Computed values

According to DFT (PBEsol), Ge2SiC [Pmm2] (-1.5% biaxial strain in the (001) plane) (remark: doubtful: the k-mesh, or the interpolation on it, may be too coarse) has a strain-induced change in total energy of 4.148 meV per atom and a mean in-plane stress σ∥ (positive = tensile) of -2.905 GPa.

At the MACE-MPA-0 (machine-learned potential) level, NiAs-type ScTe ((11-20) biaxial strain, ε = -1%) shows a strain-induced change in total energy of 1.895 meV per atom and a mean in-plane stress σ∥ (positive = tensile) of -1.208 GPa.

According to r²SCAN+SOC, Lu2Ti2O7 [C2/m, #12] (uniaxially strained by +3% along [001]) has a strain-induced change in total energy of 5.115 meV per atom and a uniaxial stress σ (positive in tension) of 3.940 GPa.

At the r²SCAN+rVV10 level, AlBN2 [Cm, #8] ((001) biaxial strain, ε = +0.75%) shows a strain-induced change in total energy of 1.543 meV per atom and a mean in-plane stress σ∥ (positive = tensile) of 4.059 GPa.